DFT results

We ran r2SCAN on the Ni_{Pt} defect in GaMgPt₂ (P4/mmm, #123) (1 of 16 replaced) and found that its electronic DOS in a window of about ±0.4 eV centered on the Fermi energy is 0.253 states/eV per atom. When STe₅Zr₂ (Pm, #6) is calculated with HSE06+D3(BJ), the electronic DOS in a window of about ±0.4 eV centered on the Fermi energy is 0.127 states/eV per atom. When HfNbS₂Te₂ (Cm, #8) is calculated with r2SCAN+rVV10 (remark: doubtful: the average over energy may be far from the value at the Fermi level itself, and can even change the other way), the electronic DOS in a window of about ±0.4 eV centered on the Fermi energy is 0.456 states/eV per atom. When the Mg_{Ga}⁰ defect in Ga₁₂Mg (Im-3, #204) (26 atoms per supercell) is calculated with PBEsol, the electronic DOS in a window of about ±0.4 eV centered on the Fermi energy is 0.384 states/eV per atom.